DFT results

crystal; case; functional; remark; result
amorphous oxide of In and Ga in the atomic ratio 3:1; "O atom (bonded to 3 Ga; 3.66 Å from the defect) at interstitial H (charge +1; as a hydroxyl; nearest metals Ga at 2.4 Å, In at 2.5 Å, Ga at 2.5 Å, In at 2.6 Å and In at 3.3 Å)"; r²SCAN; "not checked against measurements; a learned potential made the glass; without the cell's charged background, about 0.2 eV higher per unit of positive charge; with the core hole its sign may differ"; "initial-state oxygen 1s core-electron binding energy minus its mean value in the film without defects 0.07 eV; initial-state contribution to the O 1s binding energy shift, referenced to the same atom with no defect present 0.03 eV"
NH₂(a) + O(a) → NH(a) + OH(a) on RuAl(100) (Al-terminated); -; r²SCAN+rVV10//rev-vdW-DF2; not checked against measurements; reaction energy E_rxn, non-interacting separate adsorbates 0.52 eV